DFT results

When BiIn2TaO8 [Cmmm] is calculated with r2SCAN, the electrons per atom (filled shells, Bi 6s) is 1.0, the band centre from the valence band top (filled shells, Bi 6s) is -9.01 eV, the electrons per atom (filled shells, Bi 6p) is 1.1, the band centre from the valence band top (filled shells, Bi 6p) is -4.29 eV, the electrons per atom (filled shells, In 5s) is 0.5 and the band centre from the valence band top (filled shells, In 5s) is -4.99 eV.
When Ba2Pd7 [R-3m] is calculated with r2SCAN, the electrons per atom (filled shells, Ba 5p) is 6.0, the band centre from the Fermi level (filled shells, Ba 5p) is -13.00 eV, the electrons per atom (filled shells, Pd 4d) is 9.4 and the band centre from the Fermi level (filled shells, Pd 4d) is -2.30 eV.
We ran r2SCAN on NiPd4ZnGa2 [P4/mmm] and found that its electrons per atom (filled shells, Ni 3d) is 8.9, its band centre from the Fermi level (filled shells, Ni 3d) is -1.13 eV, its electrons per atom (filled shells, Pd 4d) is 9.4, its band centre from the Fermi level (filled shells, Pd 4d) is -3.61 eV, its electrons per atom (filled shells, Zn 3d) is 10 and its band centre from the Fermi level (filled shells, Zn 3d) is -7.78 eV.
When Mo2N3 [Cm] is calculated with r2SCAN, the electrons per atom (filled shells, Mo 4d) is 4.1, the band centre from the Fermi level (filled shells, Mo 4d) is -4.52 eV, the electrons per atom (filled shells, N 2p) is 3.9 and the band centre from the Fermi level (filled shells, N 2p) is -4.61 eV.
We ran r2SCAN on Sc3ZnGa [Cmcm] and found that its electrons per atom (filled shells, Sc 3d) is 1.9, its band centre from the Fermi level (filled shells, Sc 3d) is -1.43 eV, its electrons per atom (filled shells, Zn 3d) is 9.9, its band centre from the Fermi level (filled shells, Zn 3d) is -7.37 eV, its electrons per atom (filled shells, Ga 4s) is 1.3 and its band centre from the Fermi level (filled shells, Ga 4s) is -6.58 eV.
When Ni14RuGa [Amm2] is calculated with r2SCAN, the electrons per atom (filled shells, Ni 3d) is 8.8, the band centre from the Fermi level (filled shells, Ni 3d) is -2.27 eV, the electrons per atom (filled shells, Ru 4d) is 7.5, the band centre from the Fermi level (filled shells, Ru 4d) is -3.04 eV, the electrons per atom (filled shells, Ga 4s) is 1.2 and the band centre from the Fermi level (filled shells, Ga 4s) is -8.05 eV.
We ran r2SCAN on LiSrNpO5 [C2/c] and found that its electrons per atom (filled shells, Np 6d) is 1.7, its band centre from the valence band top (filled shells, Np 6d) is -3.42 eV, its electrons per atom (filled shells, Np 5f) is 3.5, its band centre from the valence band top (filled shells, Np 5f) is -2.14 eV, its electrons per atom (filled shells, O 2p) is 4.7 and its band centre from the valence band top (filled shells, O 2p) is -2.19 eV.
When Pt3BiSbSe2 [C2/m] is calculated with r2SCAN, the electrons per atom (filled shells, Sb 5s) is 1.8, the band centre from the Fermi level (filled shells, Sb 5s) is -9.81 eV, the electrons per atom (filled shells, Sb 5p) is 3.0, the band centre from the Fermi level (filled shells, Sb 5p) is -4.41 eV, the electrons per atom (filled shells, Se 4p) is 4.4 and the band centre from the Fermi level (filled shells, Se 4p) is -4.07 eV.